* Fe<sub>4</sub>AlGe [Pmc2<sub>1</sub>]: r²SCAN total magnetic moment per atom 1.62 μB per atom